Simulation summary

Sn7ZnIr4 in Fd-3m (two widely spaced dopants) was studied in DFT-HSE06 (remark: doubtful), where its DOS near E_F (about ±0.4 eV) equals 0.433 states/eV per atom. Titanium substituting for vanadium in WV2 in I4/mmm (on 1 of 18 sublattice sites) was studied in DFT-PBEsol, where its ΔE_sub equals 0.3 eV. SrSe3 in P-421m was studied in AM05, where its electron effective mass m* equals 0.53 m₀. The (100) surface of MgHg2Zn2Se5 in I-4m2 (4.2 Å film) was studied in MACE-MPA-0 (machine-learned potential), where its surface formation energy equals 0.2 J/m^2. OsLi3O4 in C2/m was studied in DFT-PBEsol (remark: not the ground state), where its lowest zone-center optical phonon frequency (negative if imaginary) equals 198.8 cm-1. Within SevenNet-0+D3(BJ) (machine-learned potential), Cu2TeCl6 in R-3 is found to have a lowest zone-center optical phonon frequency (negative if imaginary) of 38.88 cm-1. Experiment gives MnAl (τ, P4/mmm) an ordered moment of 1.94 μB (for Mn). Within TASK, L10 manganese aluminum is found to have a DOS near E_F (about ±0.4 eV) of 0.547 states/eV per atom, a spin polarisation in the vicinity of the Fermi level of -44.05 % and a largest local magnetic moment (spin contribution) of 3.404 μB. The (010) face of ordered Ba1.5Sr1.5Mg in Immm (8.9 Å thick layer) was studied in DFT-HSE06, where its theoretical E_g equals 0.0 eV. Within DFT-r2SCAN, a neutral nitrogen interstitial in Mo2WTaN4 in C2 (24-atom supercell) is found to have a maximum displacement of a host atom from its unrelaxed position of 0.666 Å. A neutral hafnium vacancy (next to 2 Hf, 2 In and 10 Zn) in InZn3Hf2 in Fmmm (36-atom supercell) was studied in DFT-r2SCAN, where its DOS near E_F (about ±0.4 eV) equals 0.464 states/eV per atom. Within DFT-PBEsol, the (100) face of InSr2As2 in Cmc2_1 (4.3 Å thick layer) is found to have an electron work function of 3.5 eV. Within r²SCAN+rVV10, a neutral N vacancy (site 6 of 8) in Y2Sc5InN8 in R3m (48-atom cell, from the pure elements) (remark: doubtful: it includes the strain energy of another functional's geometry) is found to have a ΔE_f of 2.4 eV. Within BLYP, SnRhTa4 in I422 is found to have a theoretical E_g of 0.0 eV. Se substituting for S in a sheet of NbS2 (1 in 24) was studied in DFT-PBEsol, where its electron work function equals 5.4 eV. Within MS1, Ba3AsPO2Se6 in P3m1 is found to have a heat of formation of -1.5 eV/atom. A neutral Nb vacancy in Nb2CrMn in P4/mmm (32-atom cell) was studied in DFT (LDA), where its DOS near E_F (about ±0.4 eV) equals 1.038 states/eV per atom.